With MACE-MPA-0 (machine-learned potential), we obtain for In$_{2}$GeO$_{2}$ (space group #15) a formation energy from the elements of -0.86 eV/atom.
With PET-OMAD-S (machine-learned potential), we obtain for a sheet of TaWTe4 a formation energy from the elements of -0.19 eV/atom.